First-principles data

Compound, Symmetry, Case, Method, Remark, Result
Ga2O3 (amorphous), -, "Ga atom (bonded to 4 O; 2.65 Å from the defect) at an O vacancy holding one H (charge -1; as H on metal; the missing O was bonded to 3 Ga; nearest metals Ga at 1.6 Å, Ga at 1.6 Å, Ga at 2.1 Å, Ga at 3.3 Å and Ga at 3.4 Å)", HSE06 on r2SCAN geometries, "such values missed their lab check; a learned potential made the glass; metals trap two of the electrons, and in HSE06 such forms are almost never as stable as charge +1", quadrupole coupling C_Q of ⁷¹Ga -13.0 MHz
β-Si3N4(0001) with 6.0 NH2 and 6.0 NH per nm², -, "etch step (*N)2ZrF2 + H2O(g) → (*N)ZrF2(OH) + *NH (H2O breaking the Zr-N back bond; once the site has reacted with 1 HF; Zr in place of the reacting Si atom; the site also has a dative bond to *NH; the site also has a dative bond to *NH2), 1.50 nm² cell", r2SCAN+rVV10, -, length of the new Zr-O bond in the product 1.99 Å; length of the new N-H bond in the product 1.02 Å
splitting of a free HfF2(NH3) molecule into neutral HfF(NH3) and F fragments, -, -, PBE0-D3(BJ)//ωB97X-D3(BJ), not checked against measurements; the spin-orbit correction may lower a closed shell slightly too much, bond dissociation energy at 0 K 6.57 eV
non-crystalline In–Ga–Zn oxide with [In]:[Ga]:[Zn] = 3:1:2, -, "Ga atom (bonded to 5 O; 3.66 Å from the defect) at interstitial H (charge -1; as H on metal; nearest metals In at 1.7 Å, Zn at 2.4 Å, Zn at 2.4 Å, Zn at 2.5 Å and In at 2.8 Å)", r²SCAN, "not checked against measurements; a learned potential made the glass; usually not the lowest form at this charge; without the cell's charged background, about 0.2 eV higher per unit of positive charge; with the core hole its sign may differ", initial-state Ga 1s binding-energy shift (relative to its element's mean in the defect-free film) 0.03 eV; initial-state Ga 1s binding-energy shift (relative to the same atom without the defect) 0.02 eV
the reaction CH2CHC* → CHCHC* + H* on Si-terminated hexagonal MoSi2(10-11), -, -, harmonic transition-state theory on RPBE//rev-vdW-DF2, -, "log10 of the forward rate constant in s⁻¹ (200 °C) 6.2; log10 of the forward rate constant in s⁻¹ (300 °C) 7.4; log10 of the forward rate constant in s⁻¹ (400 °C) 8.2; log10 of the backward rate constant in s⁻¹ (300 °C, per site at unit coverages) 5.4"
amorphous SiO2 with 4.1 OH/nm², -, "reaction benzaldehyde → C7H6O* (in which the surface's O-Si bond parts), slab cell with a surface area of 1.45 nm²", r2SCAN+rVV10, not checked against measurements; one patch of a glass that a learned potential made; the slab has a lower form, reaction energy (from the separated reactants to the adsorbed products) -1.39 eV
TiN(100) (clean surface), -, "surface Ti atom (bonded to 5 N, and to F of the adsorbate; 0.1 Å below the adsorbate-free surface's top heavy atom; one of 2 alike) beside intact adsorbed BF3, surface concentration Γ = 0.86 nm⁻²", RPBE ΔSCF on r2SCAN+rVV10 geometries, "its lab check passed, but had no case like this; its calibration, in a metal, may not carry over", "core-level Ti 2p3/2 binding energy (from the Fermi level, calibrated to one measured line) 454.87 eV"
InGaZnO4, P2/m, "diffusion of interstitial iron, with its cations ordered, path: the lowest for long-range travel along one line, charge +2", r²SCAN, not checked against measurements, migration barrier 0.65 eV
clean Co(0001), -, "reaction [C2H3O2]* + MoO2Cl2 → Cl* + [C2H3O2]MoO2Cl* at a full inhibitor layer of acetic acid (bound by AcOH → C2H3O2* + ½ H2; 6.8 per nm²), 1.47 nm² supercell, gas pressure 10 Pa", transition-state theory on r2SCAN+rVV10, "not checked against measurements; no saddle was found; the adsorbed precursor is ionized, so this holds only at about one per cell; the product can fall back, so it assumes a further step that takes 1 s; the products lie above the transition state; with estimated vibrations", "log10 of the net rate per site in s⁻¹, ignoring competing reactions (250 °C) -9.3; log10 of the net rate per site in s⁻¹, ignoring competing reactions (400 °C) -10.2; log10 of the net rate per site in s⁻¹, ignoring competing reactions (550 °C) -10.8"
gas-phase reaction InMe2(NEtMe) → InMe(NEtMe) + Me, -, -, a collision-limit estimate on ωB97M(2)//PBE0-D3(BJ), not checked against measurements, log10 of an upper bound on the high-pressure rate constant in s⁻¹ (200 °C) -12.1; log10 of an upper bound on the high-pressure rate constant in s⁻¹ (300 °C) -6.8; log10 of an upper bound on the high-pressure rate constant in s⁻¹ (400 °C) -3.1
a-InZnO (In:Zn = 1:3), -, "In atom (neighbours O at 2.03, 2.10, 2.14, 2.19 and 2.24 Å; nearest metal Zn at 2.90 Å), pristine structure from quench run 3", LAK ΔSCF on r2SCAN geometries, not checked against measurements; a learned potential made the glass, core-level In 3d binding-energy shift (relative to its element's mean in the defect-free film) -0.01 eV
(O2)_Se in free-standing monolayer 2H-WSe2, -, -, dielectric-dependent range-separated hybrid r2SCAN, -, most stable charge with Fermi level in mid gap 0.00 e; highest stable charge 0.00 e; lowest stable charge -1 e
gaseous cyclopentanone⁺, -, "doublet, cation of: cyclopentanone", ωB97X-D3(BJ), -, zero-point energy 3.263 eV
amorphous HfO2 with 6.7 OH/nm², -, "(cyclopentadienyl)tris(dimethylamido)hafnium adsorbed on a full inhibitor layer of iodoethane (bound by EtI → C2H5* + I*; 1.7 per nm²), less one molecule per cell,, slab cell with a surface area of 1.19 nm²", rev-vdW-DF2//r2SCAN+rVV10, not checked against measurements; one patch of a glass that a learned potential made, molecular adsorption energy (negative if bound) -1.13 eV
N + Hg system (two neutral atoms in free space), -, "lowest-energy electronic solution found, head-on encounter, energy as ECM", scalar-relativistic LDA, not checked against measurements, distance of closest approach (at 1000 eV) 0.4788 Å; distance of closest approach (at 3000 eV) 0.3205 Å
LaBr⁻ formation by electron attachment to gas-phase LaBr2 with loss of a neutral bromine atom, -, -, CCSD(T)//ωB97X-D3(BJ), not checked against measurements, thermochemical threshold energy at 0 K 3.35 eV
HCl adsorbed on bare Al(111), -, "coverage 0.91 per nm², reacted: split into Cl (on Al) and H (on Al), 1 Cl-H bond opened", rev-vdW-DF2, the same calculation in r2SCAN+rVV10 missed its lab check; other products may be lower, reactive adsorption energy from the gas (negative if exothermic) -1.18 eV
Ti2CN, I4_1/amd, "neutral v_Ti center, ordered alloy", optB86b-vdW on r2SCAN geometries, not checked against measurements, formation energy (against bulk Ti) 5.80 eV
"t-Hf0.5Zr0.5O2 (112) slab in vacuum (P42/nmc, 8 cation layers)", -, "orientation given in the axes of a 3.6 × 3.6 × 5.2 Å cell, Hf planes alternating with Zr planes, 2 H2O per surface, in-plane cell area 37 Å²", r2SCAN+rVV10, not checked against measurements; it may have no barrier to the lower form; sensitive to the arrangement of H; only metastable, magnitude of the difference between its faces' vacuum levels 0.00 eV
perovskite-structured CaTiO3 with 1 vacancy on the Ca sublattice and 1 on the O sublattice per 8 f.u., -, "minimum-energy configuration among those examined, symmetry P1, at zero applied stress", r2SCAN+rVV10, not checked against measurements; functionals give different space groups, computed band gap 2.88 eV
antipolar orthorhombic (Pbca) HfO2 with Fe on 12.5% of the cation sites and compensating vacancies on 3.12% of the O sites, -, "stress-free, one quasi-random Hf28Fe4O62 cell", GGA-PBEsol, not checked against measurements; an electronic state is unsure, shortest edge of the pseudocubic cell 4.982 Å; middle edge of the pseudocubic cell 5.018 Å; longest edge of the pseudocubic cell 5.210 Å
fourth transition state in the aqueous cleavage of the Si-N bond of Si(NH2)2(OH)-NHSiH3 (a cluster model of silicon nitride) by water (helped by NH4⁺), -, "3 further explicit waters, etchant at 1 mol/L, associative path; at this point: Si-N breaks", ωB97M-V/SMD//B3LYP-D4, -, Si-N Wiberg bond order (bond to the leaving group) 0.19; intrinsic atomic orbital charge on the central Si 1.79 e; intrinsic atomic orbital charge on the leaving N -0.98 e
Cl-passivated Si(100)-2×1 with each dimer atom bonded to one Cl, -, "reaction Cl* + SiH3Cl → H* + SiH2Cl2, slab cell with a surface area of 1.18 nm²", optB88-vdW//r2SCAN+rVV10, r2SCAN+rVV10 missed its lab check on barriers, activation barrier (from the adsorbed state) 1.45 eV; transition-state energy (relative to the separated reactants) 1.18 eV
Si2CN4, Aea2, Gd_Si center, DD-RSH-CAM, the carriers may be the host's own; a charge may not be stable; this method missed its lab check; 4f levels left out, transition level above valence band (+3/0) 1.18 eV; transition level below conduction band (+3/0) 6.29 eV
the reaction CH2NCH2* → CH2NCH* + H* on Cu(111), -, -, r2SCAN+rVV10//rev-vdW-DF2, not checked against measurements, reaction energy (each species adsorbed separately) 0.59 eV
the reaction CH4* → CH3* + H* on Al-terminated γ-TiAl(110), -, -, harmonic transition-state theory on RPBE//rev-vdW-DF2, a lower minimum than the products' lies just after the saddle, "log10 of the backward rate constant in s⁻¹ (300 °C, per site at unit coverages) 0.3"
polar orthorhombic (Pca21) Hf0.5Zr0.5O2 with Nb on 6.25% of the cation sites and N on 3.12% of the anion sites, -, "stress-free, one quasi-random Hf15Zr15Nb2O62N2 cell", r2SCAN+rVV10, -, mean static permittivity (at fixed strain) 24.2; static permittivity along the long axis a (at fixed strain) 20.5; static permittivity along b (at fixed strain) 26.1; static permittivity along the polar axis c (at fixed strain) 26.1
WSi2, I4/mmm, "Ti substituting for W at the (110) stacking fault, 1/4[1-11] translation across the fault plane", r²SCAN, not checked against measurements, "segregation energy (on the site nearest the fault plane, negative if bound) -0.344 eV"
amorphous SiC:H with a hydrogen content of 42 at.% (simulation cell Si40C44H60), -, "reaction Si-H + HF → Si-F + H2 of one molecule with one Si-H bond, averaged over 3 representative bonds", r2SCAN+rVV10, this method missed its lab check on reaction energies; the glass is a bond-switching model, "reaction energy (from the free gas and the empty glass, with the by-product removed to the gas, negative if favourable) -1.36 eV"
antiparallel bilayer of HfSe2 with its upper layer shifted 1/6 of the cell's long diagonal from AbC CbA stacking, -, "under a vertical pressure of 2 GPa, sites lettered from the bottom, anions in capitals, AbC AcB is at 1/3", r2SCAN+rVV10, not checked against measurements, energy (enthalpy) relative to AbC AcB stacking 82.76 meV per unit cell; interlayer spacing between the facing atomic planes 3.224 Å; electrostatic potential step (vacuum above minus below) 20.3 mV
an adlayer of EtCp on Ru(10-15), -, 1.69 nm² cell, rev-vdW-DF2, "not checked against measurements; a forced packing, past saturation", "mean formation energy per adsorbate (4.7 per nm², against CH4(g) and H2(g)) 6.04 eV"
substitutional Mn on the Ni site at the Σ3 (111)[1-10] symmetric tilt grain boundary of CsCl-type NiAl, -, "solute replacing Ni at 2.6 Å from the GB plane, coverage of 1 atom per 0.57 nm²", r²SCAN, not checked against measurements, segregation energy from a substitutional site in bulk NiAl (negative if bound) -0.41 eV